DFT results

compound, system, theory, remark, result
"SiOCH model surface of methylated a-SiO2 (2.8 Si-CH3/nm², 1.4 OH/nm²)", "reaction O-[C3H9Si]* + AlHMe2 → O-AlHMe* + [C3H9Si]Me (AlHMe2 = hydridodimethylaluminium) at a full inhibitor layer of (dimethylamino)trimethylsilane (bound by SiMe3(NMe2) + H* → SiC3H9* + C2H7N; 0.7 per nm²), slab cell with a surface area of 1.45 nm²", rev-vdW-DF2//r2SCAN+rVV10, not checked against measurements; one patch of a glass that a learned potential made; the slab may have a lower form, ΔE_TS (vs. separated reactants) 0.57 eV; E_a from the adsorbed state 1.33 eV; ΔE_rxn (separated reactants → adsorbed products) -0.68 eV; reaction energy from the separated reactants to the separated products -0.41 eV
a-HfO2 with an OH site density of 6.7 sites/nm², "reaction Hf(NMe2)4 → HfC8H24N4(H)* (in which the surface's O-H bond parts, with what it took from the surface in brackets; Hf(NMe2)4 = tetrakis(dimethylamido)hafnium) at a full inhibitor layer of benzoic acid (bound by PhCOOH + OH* → C7H5O2* + H2O; 5.0 per nm²), less one molecule per cell,, slab cell with a surface area of 1.19 nm²", r2SCAN+rVV10, "not checked against measurements; from a constrained structure, not a true saddle; one patch of a glass that a learned potential made", ΔE_TS (vs. separated reactants) 0.60 eV; E_a from the adsorbed state 1.36 eV
bare Ru(0001), "reaction Co(CO)3(NO) → Co(CO)3* + NO* at a full inhibitor layer of (dimethylamino)trimethylsilane (bound by SiMe3(NMe2) → SiC5H14N* + ½ H2; 1.9 per nm²), 1.57 nm² cell", rev-vdW-DF2//r2SCAN+rVV10, "not checked against measurements; from a constrained structure, not a true saddle; the inhibitors move aside, over an unknown barrier; the top may be a constrained point on the way into the layer", "ΔE_TS (vs. separated reactants) 0.56 eV; ΔE‡ shift of the TS level by the inhibitor (inhibited − uninhibited, best site on each) 3.67 eV"
clean W(110), "reaction [C3H5O]* + MoCl5 → Cl* + [C3H5O]MoCl4 at a full inhibitor layer of acetone (bound by acetone → C3H5O* + ½ H2; 4.7 per nm²), slab cell with a surface area of 1.48 nm²", optB88-vdW//r2SCAN+rVV10, not checked against measurements; the top may be a constrained point on the way into the layer, ΔE_TS (vs. separated reactants) -0.36 eV
clean Cu(111), "reaction Mn(iPr-amd)2 → C16H33MnN4* + H* (by C-H scission; Mn(iPr-amd)2 = bis(N,N'-diisopropylacetamidinato)manganese), slab cell with a surface area of 1.48 nm²", RPBE//r2SCAN+rVV10, r2SCAN+rVV10 missed its lab check on barriers; crowded by its periodic images, ΔE_TS (vs. separated reactants) 2.92 eV
clean TiN(100), "reaction Ru(EtCp)2 → C14H17Ru* + H* (by C-H scission, on the surface's metal atoms; Ru(EtCp)2 = bis(ethylcyclopentadienyl)ruthenium) at a full inhibitor layer of p-toluidine (bound by toluidine → C7H8N* + ½ H2; 5.6 per nm²), less one molecule per cell,, slab cell with a surface area of 1.78 nm²", optB88-vdW//r2SCAN+rVV10, "not checked against measurements; from a constrained structure, not a true saddle", "ΔE_TS (vs. separated reactants) 3.42 eV; E_a from the adsorbed state 4.37 eV; ΔE‡ shift of the TS level by the inhibitor (inhibited − uninhibited, best site on each) 3.21 eV"